DFT results

We ran PET-MAD-S 1.6+D3(BJ) (machine-learned potential) on TiSn3O8 [Immm] and found that its energy of mixing ΔE_mix (reference states: SnO2 and TiO2, both in space group P42/mnm) is 22.86 meV atom⁻¹.